Simulation summary

Within optB88-vdW, CaSn$_2$Se$_2$S (Amm2, orthorhombic) (remark: doubtful: the cell and its end members may not have kept one structure) is found to have an excess enthalpy over a mechanical mixture of I4/mmm CaSn$_2$S$_3$ and I4/mmm CaSn$_2$Se$_3$ of 6.538 meV/atom.